Calculated properties

Compound, Symmetry, System, Functional, Remark, Substitution energy [eV]
orthorhombic barium silver oxide Ba2AgO3, Immm, "N-on-O substitution (next to 2 Ag), 1-in-15 replacement", r2SCAN+D3(BJ), doubtful: it includes the strain energy of another functional's geometry, 4.28
Y3SeS2, P-3m1, "Sc substituting for Y (next to 6 S), 1 in 12", LDA, -, 0.46
trigonal thallium tin gallium fluoride TlSnGaF6, P3, "Pb-on-Sn substitution, 1-in-6 replacement", LDA, doubtful: it includes the strain energy of another functional's geometry, -0.38
delta′-dititanium nitride, -, "In-on-Ti substitution, 1-in-20 replacement", HSE06, doubtful: it includes the strain energy of another functional's geometry, 3.82